DFT results

## (20-1) LiPdF5 surface (No. 15)
r²SCAN results
remark: may be polar
surface energy γ: 0.43 J m-2

## Sr5Al2Sb6 (Pbam), (120) surface
r2SCAN+rVV10 results
surface energy γ: 0.73 J m-2

## TiGe3O8 (Cmmm), (010) surface
r²SCAN results
surface energy γ: 0.84 J m-2

## (001) HfCu4Si2 surface (No. 136)
r²SCAN results
surface energy γ: 1.83 J m-2

## (111) CsAl2I6F surface (No. 205)
r²SCAN results
remark: perhaps lowered by a distortion
surface energy γ: 0.04 J m-2

## Ti4GeN3 (P63/mmc), (10-10) surface
r2SCAN+rVV10 results
surface energy γ: 2.07 J m-2

## In2Ga2Hf5O16 (C2/m), (100) surface
r²SCAN results
surface energy γ: 0.97 J m-2

## Cs3VSe4 (Pnma), (001) surface
r²SCAN results
surface energy γ: 0.19 J m-2

## (10-1) LiZr3TaN6 surface (No. 5)
PBEsol results
surface energy γ: 1.19 J m-2

## (0001) Ba2Ni2Ag surface (No. 164), spin polarisation off
r²SCAN results
surface energy γ: 0.22 J m-2

## (20-1) ordered K0.5Na0.5Cu3S2 surface (No. 8)
r2SCAN+rVV10 results
surface energy γ: 0.57 J m-2

## (101) MgAgGa surface (No. 62)
r²SCAN results
remark: perhaps lowered by a distortion
surface energy γ: 0.93 J m-2